Calculations on neutral Ti on the Sr site (site 2 of 4) in ordered Ba0.375Sr0.625TiO3 (P4/mmm, no. 123) (40-atom cell, from the pure elements) with r²SCAN (remark: doubtful: the cell's symmetry or starting geometry may have kept it from a lower structure) yield an E_f of 4.28 eV.